| Compound | Space group | Case | Theory | Remark | Result |
|---|---|---|---|---|---|
| monoclinic Ga2O3 | - | nickel incorporated on the gallium sublattice (Ni(Ga)), on the Ga site with 6 O neighbours at a mean 2.00 Å, net spin 1 μB at charge 0 and 2 μB at charge -1 | DD-r²SCAN | the host also self-traps holes; such values missed their lab check | classical (Franck-Condon) emission energy for radiative hole capture at charge -1 0.93 eV; vertical absorption energy for exciting a valence band electron to the defect at charge 0 3.28 eV |
| hydroxylated α-Al2O3(0001) with a bridging OH density of 15.3 nm⁻² | - | band of the O-H stretch of OH bonded to two Al (the lower in wavenumber of 2 such; one mode per cell) at the reacting site before the step O-H* + SiH2Cl2 → O-SiH2Cl* + HCl, 1.4 nm² cell | DFT (PBEsol) | such values missed their lab check in r2SCAN+rVV10 | ω_harm 3674 cm-1 |
| amorphous InGaZnO4 | - | O atom (bonded to 2 In and 2 Zn; to 2 In and 1 Zn without the defect; 2.40 Å from the defect) at interstitial H (charge -1; as H on metal; nearest metals Zn at 1.7 Å, Zn at 1.8 Å, In at 2.2 Å, Zn at 2.5 Å and In at 3.2 Å) | LAK on r²SCAN geometries | such values missed their lab check; a learned potential made the glass; usually not the lowest form at this charge | ¹⁷O quadrupole coupling constant (C_Q) -3.86 MHz |
| amorphous indium gallium zinc oxide (In:Ga:Zn = 1:3:6 in atomic ratio) with interstitial oxygen | - | mean over sites, Fermi level at the conduction band minimum, against ½O2 | HISS | a learned potential made the glass; not checked against measurements, and a related check on crystals missed | defect formation energy E^f[X^q] for q = 0 0.87 eV; defect formation energy E^f[X^q] for q = -2 -2.26 eV |
| gas-phase dissociation PMe2(iPr) → PMe2 + iPr | - | - | CCSD(T)//ωB97X-D3(BJ) | not checked against measurements | BDE(0 K) 2.95 eV |
| monoclinic HfO2(010) between TiN(001) electrodes with 7.5 more O per nm² | - | O atom (bonded to 1 Al at 1.87 Å and 3 Hf at 2.18 to 2.21 Å; bonded to the added Al; 4.4 Å into the monoclinic HfO2(010) from the electrode's outer plane) at Al on Hf's site (3.4 Å into the monoclinic HfO2(010) from the electrode's outer plane) in a stack | PBEsol ΔSCF on r²SCAN geometries | atoms' shifts narrowly missed their lab check; one small model of the interface; the oxide's binding energies are probably too high | oxygen 1s photoelectron binding energy Eb below the Fermi level, calibrated to one experimental reference line 531.11 eV |
| hydroxylated monoclinic ZrO2(-111), with 4.5 bridging OH per nm², after adsorbing 6.0 HCl per nm² | - | 1.33 nm² cell | r²SCAN+rVV10 | a rebuilt layer, which a real surface needn't reach; from a provisional projection | ICOHP(H-O), mean for added H bonded to 1 O -8.99 eV; avg. H-O bond order from ICOBI, added H on 1 O 0.73 |
| amorphous SiO2 with a methylated surface, used as a model of SiOCH, having 2.8 Si-CH3 and 1.4 OH per square nanometer | - | full inhibitor layer of benzotriazole (bound by benzotriazole + OH* → C6H4N3* + H2O), 1.45 nm² cell, 0.7 molecules per nm² | r²SCAN+rVV10 | another form might fill its gaps; one patch of a glass that a learned potential made; the full layer is unfavourable at 200 °C and 100 Pa; the slab may have a lower form; this layer may not form | vdW surface coverage fraction 0.22; maximum gap diameter, d_max 10.3 angstrom; mean top-atom height of the adsorbed molecules above the surface 3.7 angstrom |
| PFO(ads) → PF(ads) + O(ads) on the Ru(0001) surface | - | - | optB88-vdW//rev-vdW-DF2 | not checked against measurements | ΔE_rxn (species adsorbed separately) -0.63 eV |
| AlH3F* + RuF4* → RuHF4* + AlH2F* on RuAl(100) (Al termination) | - | - | r²SCAN+rVV10//rev-vdW-DF2 | the same calculation in rev-vdW-DF2 missed its lab check; the barrier may be too low, as DFT didn't follow the whole path | transition-state energy relative to the separately adsorbed reactants 1.94 eV |
| the aqueous cleavage of the Si-C bond of Si(NH2)3-CH2SiH3 (a cluster model of SiCN) by F⁻ | - | 3 further explicit waters, etchant at 1 mol/L, associative path | ωB97M-V/C-PCM//B3LYP-D4 | this method missed its lab check | ΔG(separated reactants → reactant complex) at 25 °C 35.8 kJ mol⁻¹; ΔG of TS1 for Si-F bond formation at 25 °C with respect to the separate reactants 74.6 kJ mol⁻¹; ΔG(INT) vs. separated reactants (adduct, 25 °C) 60.6 kJ mol⁻¹; Gibbs free energy of TS2 (Si–C bond cleavage with H transfer) relative to the separated reactants at 25 °C 147.6 kJ mol⁻¹; Gibbs free energy of the product complex relative to the separated reactants at 25 °C -37.4 kJ mol⁻¹ |
| attack of H3PO4 on Si(OH)3-OZr(OH)3 (a cluster representing zirconium silicate) that breaks the Si–O bond in water | - | 3 further explicit waters, etchant at 1 mol/L, associative path | ωB97M-V/SMD//B3LYP-D4 | this method missed its lab check; the change with temperature is unreliable; the metal has fewer neighbors than in many solids, so may react far more easily than its film; the metal may hold too few waters; forms with a further bridge, which can be much lower, were left out | largest free energy barrier at 80 °C measured from the reactants or any preceding minimum 69.7 kJ mol⁻¹; log10 of the Eyring rate constant per bond (s⁻¹) at 80 °C and 1 M etchant 2.6; largest free energy barrier at 160 °C measured from the reactants or any preceding minimum 71.1 kJ mol⁻¹; log10 of the Eyring rate constant per bond (s⁻¹) at 160 °C and 1 M etchant 4.4 |
| wurtzite AlN | P63mc | Co on Al's site, charge -1, 3 unpaired electrons, no free-carrier scattering, 1e20 defects/cm³, averaged over directions | PBEsol (partly with r²SCAN force constants) + T-matrix and Boltzmann transport | the same calculation in r2SCAN missed its lab check on dopants that give free carriers; the defect's scattering is probably a little low; leaves out scattering by the defect's spin or reorientation | lattice thermal conductivity at 300 K with defect scattering from force-constant changes only 202 W/mK |
| gas-phase dissociative ionization e⁻ + InMe2(GeH3) → InMe(GeH3) + CH3⁺ + 2 e⁻ | - | - | ωB97M-V//ωB97X-D3(BJ) | not checked against measurements | thermochemical reaction threshold ΔE(0 K) 12.43 eV |
| diamond cubic Si | Fd-3m | complex formed by a substitutional boron dopant and a substitutional tin dopant (B(Si)–Sn(Si)), in its lowest form at each charge | DD-r²SCAN | - | lowest principal value of the defect elastic dipole, q = -1, Fermi energy at the valence-band maximum (expansion positive) -4.1 eV; intermediate principal value of the elastic dipole tensor (positive = expansive) for charge state -1, Fermi level at the VBM -4.1 eV; highest elastic dipole principal value for the defect with charge -1, Fermi level at the top of the valence band (expansion positive) -2.6 eV |
| rock-salt MgO | - | gold incorporated on the magnesium sublattice (Au(Mg)) | hybrid DFT (HSE06) | - | zero-phonon line for hole capture in charge state -1 3.42 eV; lattice reorganization energy λ (h⁺ capture, initial q = -1) 1.24 eV; avg. phonon energy (h⁺ capture at q = -1) 71 meV; lower limit on the Huang–Rhys factor for hole capture by a center of charge -1 17.5; classical activation barrier to radiationless hole capture at a centre of charge -1 0.96 eV; Eem (radiative h⁺ capture, initial charge -1) 2.18 eV |